DFT results

| crystal | symmetry | system | functional | result |
|---|---|---|---|---|
| MgSrZn | P-6m2 | Cd_Zn, site fraction 1/12 | PET-MAD-S 1.6 (machine-learned potential) | substitution energy -0.27 eV |
| BaITe | Immm | (010) face, t_film = 13.0 Å | HSE12 | ionization potential 5.46 eV |